At the DFT (PBEsol) level, Mn2CoInN (manganese cobalt indium nitride) in No. 123 (+1% biaxial strain in the (001) plane) shows a magnetic moment of 0.68 μB per atom.

At the hybrid DFT (HSE06) level, HHgOF in Pmn21 shows a formation energy of -1.04 eV per atom.